Calculated properties

We ran DFT (r2SCAN) on Be substituting for Cu in stannite Cu2CdSnSe4 (I-42m) (1 in 10) and found that its substitution energy is -0.2 eV.